## gas-phase dissociative ionization e⁻ + AlPhCl2 → AlCl2 + Ph⁺ + 2 e⁻
ωB97M-V//ωB97X-D3(BJ) results
remark: not checked against measurements
thermodynamic threshold (T = 0 K): 12.20 eV

## TiC (titanium carbide) (space group Fm-3m), Mn diffusing by the vacancy mechanism, substitutional on the C site, paired with V_C
r2SCAN results
remark: not checked against measurements
vacancy–solute binding energy, positive for attraction: 0.07 eV